DFT results

We ran r2SCAN+rVV10 on CuBe2GaTe4 in I-42m (at 300 K) and found that its lattice thermal conductivity along the a axis within a single 100 nm grain is 9.4 W/(m·K), its lattice thermal conductivity κ<sub>L</sub> of an individual 100 nm crystallite along the b axis is 9.4 W/(m·K) and its lattice thermal conductivity along the c axis within a single 100 nm grain is 6.5 W/(m·K).
We ran r2SCAN on orthorhombic perovskite SrNbO<sub>3</sub> (evaluated at temperature T = 600 K) (remark: metallic, and in good metals electrons carry most of the heat; by r2SCAN, their part is 67 W/(m K) at 300 K; the lattice part leaves out scattering by electrons, so may be too high) and found that its lattice thermal conductivity κ<sub>L</sub> is 2.6 W/(m·K), its κ<sub>L</sub> (isotopically pure) is 2.6 W/(m·K), its phonon thermal conductivity for a grain size of 100 nm is 2.4 W/(m·K), its lattice contribution to the thermal diffusivity is 0.87 mm²/s, its constant-volume volumetric heat capacity ρc_v is 2.98 MJ/(m³ K) and its heat-capacity-weighted anharmonic phonon linewidth as a percentage of frequency is 5.1.
We ran r2SCAN+rVV10 on tetragonal Cu<sub>2</sub>MoSe<sub>4</sub> in I-42m (evaluated at temperature T = 600 K) and found that its lattice thermal conductivity along the a axis within a single 100 nm grain is 2.4 W/(m·K), its lattice thermal conductivity κ<sub>L</sub> of an individual 100 nm crystallite along the b axis is 2.4 W/(m·K) and its lattice thermal conductivity along the c axis within a single 100 nm grain is 0.44 W/(m·K).
When Sr6YMn(BO3)6 in P-1 (at 600 K) is calculated with r2SCAN+U, the wavenumber below which vibrational modes carry 50% of the heat current is 57 cm-1 and the wavenumber below which vibrational modes carry 90% of the heat current is 176 cm-1.
We ran r2SCAN+U on orthorhombic MgGaMoO<sub>4</sub> in Imma (evaluated at temperature T = 600 K) and found that its 100 × F<sub>cubic</sub>/F<sub>harmonic</sub> at classical thermal displacements is 23, its 100 × τ<sub>4ph</sub>⁻¹/τ<sub>total</sub>⁻¹ for heat-carrying modes is 6 and its tunnelling contribution as a percentage of thermal conductivity is 4.
When CaAg2SiS4 in I222 is calculated with r2SCAN, the square of the largest thickness-shear coupling factor k is 15.7 %, the thin-film piezo coefficient e31f (max.) is 0.80 C m⁻² and the (e<sub>31</sub>,f²/ε)_max is 4.6 GPa.
When rhombohedral Ca<sub>2</sub>AgRuO<sub>6</sub> in R3 (evaluated at temperature T = 600 K) is calculated with r2SCAN, the cutoff frequency for 50% of the phonon heat transport in 100 nm grains is 65 cm-1 and the cutoff frequency for 90% of the phonon heat transport in 100 nm grains is 173 cm-1.
We ran HSE06 + SOC on conduction electrons in orthorhombic Ge<sub>2</sub>Ta<sub>2</sub>O<sub>7</sub> in Cmc2<sub>1</sub> and found that its thermoelectric power (TEP) at 300 K with doping of 1e+18 per cubic centimetre is -506 μV K⁻¹, its thermoelectric power (TEP) at 300 K with doping of 1e+19 per cubic centimetre is -309 μV K⁻¹, its thermoelectric power (TEP) at 300 K with doping of 1e+20 per cubic centimetre is -129 μV K⁻¹ and its thermoelectric power (TEP) at 300 K with doping of 1e+21 per cubic centimetre is -37 μV K⁻¹.
When RbBe2(BO3)F2 in R32 is calculated with r2SCAN (remark: signs depend on the cell's orientation), the NLO coefficient d11 is 0.52 pm/V.
When InB5O8(OH)2 in C2 (at 300 K) is calculated with r2SCAN, the 100 × F<sub>cubic</sub>/F<sub>harmonic</sub> at classical thermal displacements is 11, the 100 × τ<sub>4ph</sub>⁻¹/τ<sub>total</sub>⁻¹ for heat-carrying modes is 7 and the tunnelling contribution as a percentage of thermal conductivity is 3.
When p-type carriers in CdI2-type HfSe<sub>2</sub> is calculated with HSE06 + SOC, the thermoelectric power (TEP) at 300 K with doping of 1e+18 per cubic centimetre is 439 μV K⁻¹, the thermoelectric power (TEP) at 300 K with doping of 1e+19 per cubic centimetre is 255 μV K⁻¹, the thermoelectric power (TEP) at 300 K with doping of 1e+20 per cubic centimetre is 111 μV K⁻¹ and the thermoelectric power (TEP) at 300 K with doping of 1e+21 per cubic centimetre is 28 μV K⁻¹.
When monoclinic ZnAl<sub>4</sub>O<sub>7</sub> in C2/c (evaluated at temperature T = 300 K) is calculated with r2SCAN, the cutoff frequency for 50% of the phonon heat transport in 100 nm grains is 119 cm-1 and the cutoff frequency for 90% of the phonon heat transport in 100 nm grains is 454 cm-1.